DFT results

formula & space group & functional & result \\
\hline
orthorhombic B4MoTi2 & Pmmn, no. 59 & r2SCAN meta-GGA & E_form -0.9 eV atom⁻¹ \\
tetragonal AcRu2Si2 & I4/mmm, no. 139 & r2SCAN meta-GGA & volume per atom 19 Å³/atom \\
rhombohedral AsCr3S7 & R3, no. 146 & r2SCAN meta-GGA & mass per unit volume 3.82 g/cc; cohesive energy per atom 3.71 eV atom⁻¹ \\
cubic ordered BaHf0.5Zr0.5O3 & Fm-3m, no. 225 & HSE06 hybrid DFT & magnetic moment per atom 0.0 μB/atom \\